{"formula": "O interstitial in amorphous Ga-Zn-O (Ga:Zn = 2:1)", "case": "at a site where it rests at charge 0 as a peroxide ion, with O bonded to Ga at 1.94 Å, Ga at 1.96 Å, and O bonded to Ga at 1.89 Å, Zn at 2.33 Å", "xc": "r²SCAN", "remark": "a learned potential made the glass; not checked against measurements, and a related check on crystals missed; the RPA puts such levels lower in energy; one site in one model", "E_CBM - E(0/-2) [eV]": 1.51}
{"formula": "the transition state of the gas-phase reaction NH3 + Si(OCH3)(OSiH3)3 → CH3OH + Si(NH2)(OSiH3)3", "case": "singlet path; second reactant: a molecular model of a methoxy group; surface modeled: silica", "xc": "ωB97X-D3(BJ)", "magnitude of ν_imag [cm^-1]": 165, "sum of Hirshfeld atomic charges Σq over the fragment from reactant 1 [e]": 0.43}
{"formula": "reaction Ti(CH3CH(CH3)O)2* → Ti(CH3CH(CH3)O)* + CH3CH(CH3)O* on Si-terminated C49-TiSi2(021) (axes a < c < b)", "xc": "r2SCAN+rVV10//rev-vdW-DF2", "remark": "the same calculation in rev-vdW-DF2 missed its lab check; the surface itself rearranges", "activation barrier relative to the adsorbed reactant [eV]": 0.40}
{"formula": "wz-CoO(0001) with 5.7 bridging OH nm⁻², as a model of the native oxide on cobalt", "case": "reaction O-H* + HfCp(OMe)3 → O-Hf(C5H5)(OMe)2* + MeOH (HfCp(OMe)3 = (cyclopentadienyl)trimethoxohafnium), 1.40 nm² cell, gas at 10 Pa", "xc": "transition-state theory on optB88-vdW//r2SCAN+rVV10", "remark": "r2SCAN+rVV10 missed its lab check on sticking probabilities; this method nearly closes the oxide's gap", "log kb (base 10, backward reaction, s⁻¹) at 250 °C": 11.8, "log10 of the reaction probability per surface collision at 250 °C": 0.0}
{"formula": "an isolated pair of neutral Cr and Fe atoms", "case": "lowest electronic state found, positive if the Fe end is positive", "xc": "scalar-relativistic r2SCAN", "dipole moment at a separation of 1.8 Å [D]": -0.96, "dipole moment at a separation of 2 Å [D]": -1.20}
{"formula": "polar Pca2₁ phase of ZrO2 with 3.12 cat.% Ca and compensating vacancies on 1.56% of O sites", "case": "(001) film at -3% biaxial strain, one quasi-random Zr31CaO63 cell", "xc": "r2SCAN+rVV10", "volume per cation [Å^3]": 32.74, "average anion off-centring along the polar direction, relative to the fluorite sites [angstrom]": 0.299, "average biaxial film stress σf (compressive negative) [GPa]": -14.5}
{"formula": "polar orthorhombic Hf0.5Zr0.5O2 (space group Pca2_1) with 6.25% of the cations replaced by Ca and 12.5% by Nb", "case": "stress-free, one quasi-random Hf13Zr13Nb4Ca2O64 cell", "xc": "r²SCAN", "remark": "not checked against measurements", "Hill-averaged bulk modulus [GPa]": 191, "isotropic aggregate shear modulus, (GV + GR)/2 [GPa]": 101}
{"formula": "isolated slab with 5 metal-atom layers built from bulk P21/c HfO2 in the (010) orientation", "case": "bare", "xc": "HSE06 on r2SCAN+rVV10 geometries", "remark": "not checked against measurements; it may have no barrier to the lower form; only metastable; the k-mesh can miss a band edge", "electron affinity Eea of the termination with the higher vacuum energy, using the bulk conduction band edge [eV]": 3.37, "electron affinity E_vac − EC (bulk EC, lower of the two faces' vacuum levels) [eV]": 3.27}